Simulation summary

Crystal	System	Method	Remark	net Bader charge on the Hf atom [e]	Total Bader charge of the ligands [e]	Δz(Hf), outward positive [Å]	Shortest Hf–surface bond length [Å]	Number of bonds still linking the Hf atom to the surface
amorphous HfO2 surface with an F coverage of 6.7 nm⁻²	top Hf atom (originally bonded to 5 F and 1 O) carrying 4 acac (the surface has 4 F fewer), 1.19 nm² slab cell	r2SCAN+rVV10	a state may be metastable; crowded by its periodic images; one patch of a glass that a learned potential made; the surface is metastable, as it has a lower form	2.79	-2.88	0.14	1.96	3